Computed values

## WTaRu2O8 (space group Imm2), neutral V_O, O-rich
r2SCAN meta-GGA results
E_f: 4.16 eV

## VS (space group P63/mmc), neutral v_V, V-rich
r2SCAN meta-GGA results
E_f: 1.75 eV

## SbB4As3O16 (space group I-4), neutral V_O, O-rich
r2SCAN meta-GGA results
E_f: 2.03 eV

## Ir2Ba (space group P4132), neutral V_Ir, Ir-rich
r2SCAN meta-GGA results
E_f: 2.73 eV

## TbCeSe3 (space group Fddd), neutral V_Tb, Tb-rich
r2SCAN meta-GGA results
E_f: 4.85 eV

## RuMo15W16 (space group Immm), neutral V_Mo, Mo-rich
r2SCAN meta-GGA results
E_f: 2.96 eV

## ZnSiSe2 (space group Pnma), neutral V_Zn, Zn-rich
r2SCAN+rVV10 results
E_f: 2.30 eV

## GaIr2 (space group P4/mmm), neutral V_Ir, Ir-rich
r2SCAN meta-GGA results
E_f: 0.83 eV

## Zr2RhTe6 (space group P-3m1), neutral V_Zr, Zr-rich
r2SCAN meta-GGA results
E_f: 4.84 eV

## Al14Ga8MnMg2Sr8Li7N31 (space group P1), neutral V_Ga, Ga-rich
r2SCAN meta-GGA results
E_f: 1.21 eV

## AlIn2Sb3 (space group I-4m2), neutral V_In, In-rich
r2SCAN+rVV10 results
E_f: 2.60 eV

## Nb2ZrC2 (space group R-3m), neutral V_C, C-rich
r2SCAN meta-GGA results
E_f: 2.60 eV